Calculated properties

diamond-cubic germanium, Zn on a lattice site, with the pure elements as reservoirs / r2SCAN with HSE06 band edges (remark: an unsure finite-size correction; not checked against measurements) / formation energy (EF = Eg/2): 0.69 eV / equilibrium charge state for a mid-gap Fermi level: -2 e
α-quartz SiO2 (space group P3221), Pt on Si's site, with the pure elements as reservoirs / rev-vdW-DF2 with HSE06 band edges (remark: not converged with the cell's size; not checked against measurements) / formation energy (EF = Eg/2): 10.56 eV / equilibrium charge state for a mid-gap Fermi level: -1 e
zinc blende aluminum antimonide, H at the Sb position, with the pure elements as reservoirs / rev-vdW-DF2 with HSE06 band edges (remark: not checked against measurements) / formation energy (EF = Eg/2): 2.71 eV / equilibrium charge state for a mid-gap Fermi level: -1 e
zircon-type hafnium orthosilicate, B interstitial, with the pure elements as reservoirs / r2SCAN with HSE06 band edges (remark: a lower state may be missing; an unsure finite-size correction; not checked against measurements) / formation energy (EF = Eg/2): 2.81 eV / equilibrium charge state for a mid-gap Fermi level: 3 e